First-principles data

compound; symmetry; system; method; result
Au2Ag2Sn3; Amm2, #38; -; HSE03; density of states within about 0.2 eV of the Fermi level 0.308 states/eV per atom
β-MoSi2; P6222, #180; +3% [0001] uniaxial strain, lateral dimensions fixed; mBJ; theoretical band gap 0.16 eV
Pb2TiSnO6; P4/mmm, #123; -; TPSS; hole mass (harmonic mean over directions) 0.480 m_e
TaMo3Se6Te2; P-6m2, #187; -; HSE06+D3(BJ); density of states within about 0.4 eV of the Fermi level 0.215 states/eV per atom
PbHg2S2Se; C2, #5; -; HSE06; theoretical smallest direct gap 2.270 eV
HfSi3S8; C2/m, #12; -; PBEsol; energy of formation -0.65 eV per atom
Fe3Ag5CoNi; Pm, #6; -; PET-OMat-S (machine-learned potential); "shear modulus (Hill average) 40.11 GPa; Young's modulus (Hill average) 108.1 GPa; Poisson's ratio (Hill average) 0.348; longitudinal speed of sound in a polycrystal 4.310 km/s; transverse speed of sound in a polycrystal 2.081 km/s; elastic Debye temperature 283.8 K"
TiW3C2N2; P3m1; -; vdW-DF-cx+SOC; "density of states within about 0.2 eV of the Fermi level 0.396 states/eV per atom; largest spin moment on one atom 0.366 μB; largest orbital moment on one atom, in size 0.007 μB"